DFT results

When the reaction HfCp(NMe2)3 → C11H22HfN3* + H* (by C-H scission; HfCp(NMe2)3 = (cyclopentadienyl)tris(dimethylamido)hafnium) at a full inhibitor layer of benzenethiol (bound by PhSH → C6H5S* + ½ H2; 1.9 per nm²) on clean (0001) surface of ruthenium (A = 1.57 nm² per cell) is calculated with r2SCAN+rVV10 (remark: not checked against measurements; the inhibitors move aside, over an unknown barrier), the transition-state energy relative to the separated reactants is 0.34 eV, the activation barrier from the adsorbed state is 1.26 eV, the TS energy on the inhibited surface relative to that on the uninhibited surface, each at its best site is 3.39 eV and the reaction energy with the products still adsorbed, referenced to the separated reactants is -0.35 eV.
We ran transition-state theory on r2SCAN+rVV10 on the reaction C4H12NOSi* + H* → C4H13NOSi at a full inhibitor layer of bis(dimethylamino)dimethylsilane (bound by SiMe2(NMe2)2 + H* → SiC4H12N* + C2H7N; 2.0 per nm²) on amorphous MoO₃ with 4.1 OH/nm² (model of the native oxide on Mo) (A = 1.46 nm² per cell) (remark: this method missed its lab check on layers' densities and losses; one patch of a glass that a learned potential made) and found that its lg(r_net / s⁻¹) per site, competing pathways excluded, T = 150 °C is -5.4, its lg(r_net / s⁻¹) per site, competing pathways excluded, T = 250 °C is -1.7, its lg(r_net / s⁻¹) per site, competing pathways excluded, T = 350 °C is 0.7 and its lg(r_net / s⁻¹) per site, competing pathways excluded, T = 450 °C is 2.4.